Task: estimate the PBEsol ΔSCF on r2SCAN+rVV10 geometries result for an S atom (in F3S; bonded to 3 F, and to Ge of the surface) of reacted SF4 (split into F3S (on Ge) and F (on Si)) on hydrogen-passivated Si₀.₅Ge₀.₅(100)-2×1 surface (one H on each dimer atom) (θ = 0.82 nm⁻²) (remark: not checked against measurements; one random arrangement of the alloy; other products may be lower; less sure, as electrons probably drifted into a level that the hole pulls down).
Answer: S 2p3/2 binding energy shift relative to S bonded to 4 F in gas-phase SF₄ -6.20 eV

Task: estimate the RPBE ΔSCF on r2SCAN+rVV10 geometries result for an S atom (bonded to 4 Ta of the surface) of reacted H2S (split into S (on Ta) and 2 × H (on Ta)) on clean Ta(110) surface (θ = 0.81 nm⁻²) (remark: not checked against measurements; other products may be lower).
Answer: shift in S 2p3/2 core ionisation energy (binding energy plus adsorbate-free surface work function) relative to sulfur attached to 2 H in H₂S gas -3.99 eV

Task: estimate the RPBE ΔSCF on r2SCAN+rVV10 geometries result for an S atom (in OS; bonded to O, and to Ta of the surface) of reacted SOCl2 (split into OS (on Ta) and 2 × Cl (on Ta)) on bare cubic TaN(100), distorted (coverage 0.65 per nm²) (remark: not checked against measurements; the thin slab distorts; the surface is metastable, as it has a lower form; the slab is probably too thin, so it may be 0.4 eV off; other products may be lower).
Answer: work-function-corrected S 2p3/2 binding-energy shift (φ of the adsorbate-free surface added) relative to S coordinated by O and 2 Cl in the free SOCl₂ molecule -8.75 eV

Task: estimate the r2SCAN ΔSCF on r2SCAN+rVV10 geometries result for an S atom (in C2H5S; bonded to C, and to 3 W of the surface) of reacted EtSH (split into C2H5S (on W) and H (on W)) on W(110) surface with a 1/2 ML (2×1) oxygen overlayer in threefold sites (θ = 0.88 nm⁻²) (remark: not checked against measurements; other products may be lower).
Answer: core-level S 2p3/2 binding-energy shift (relative to S bonded to H and C in gaseous EtSH, after adding the adsorbate-free surface's work function) -1.61 eV, initial-state part of the S 2p3/2 shift (relative to S bonded to H and C in gaseous EtSH, after adding the adsorbate-free surface's work function) 1.98 eV and final-state (screening) part of the S 2p3/2 shift (relative to S bonded to H and C in gaseous EtSH, after adding the adsorbate-free surface's work function) -3.59 eV

Q: What does PBEsol ΔSCF on r2SCAN+rVV10 geometries give for an S atom (in C4H9S; bonded to C, and to 2 Si of the surface) of reacted BuSH (split into C4H9S (on Si) and H (on Si)) on pristine (010) facet of Pnma NiSi (smallest lattice constant b) (θ = 0.89 nm⁻²) (remark: not checked against measurements; the thin slab distorts; the surface is metastable, as it has a lower form; other products may be lower)?
A: The core-level S 2p3/2 binding-energy shift (relative to S bonded to H and C in gaseous BuSH, after adding the adsorbate-free surface's work function) is -1.56 eV.

Q: What does PBEsol ΔSCF on r2SCAN+rVV10 geometries give for an S atom (in SH; bonded to H, and to Al of the surface; accepting an H bond from O) of reacted H2S (split into SH (on Al) and H (on O)) on hydroxylated α-Al2O3(1-102), with 4.1 terminal OH and 4.1 bridging OH per nm² (coverage 0.82 per nm²) (remark: not checked against measurements; other products may be lower)?
A: The S 2p3/2 binding energy shift relative to S bonded to 2 H in gas-phase H₂S is -3.49 eV.

Task: estimate the PBEsol ΔSCF on r2SCAN+rVV10 geometries result for an S atom (bonded to 2 H, and to Hf of the surface) of intact adsorbed H2S on amorphous HfO₂ with 6.7 F atoms/nm² (θ = 0.84 nm⁻²) (remark: not checked against measurements; one small patch, and a learned potential made the glass; the surface is metastable, as it has a lower form).
Answer: S 2p3/2 binding energy shift relative to S bonded to 2 H in gas-phase H₂S 0.16 eV

Q: What does r2SCAN ΔSCF on r2SCAN+rVV10 geometries give for an S atom (in F2S, which has no bond to the surface; bonded to 2 F) of reacted SF4 (split into F2S (with no bond to the surface) and 2 × F (on Si)) on dimerized Si(100) (2×1) with a monolayer of Cl, one on each dimer atom (θ = 0.85 nm⁻²) (remark: not checked against measurements; other products may be lower; less sure, as electrons probably drifted into a level that the hole pulls down)?
A: The S 2p3/2 binding energy shift relative to S bonded to 4 F in gas-phase SF₄ is -5.83 eV and the S 2p3/2 BE shift due to final-state effects, referenced to S with 4 bonded F neighbors in SF₄ vapor is -1.95 eV.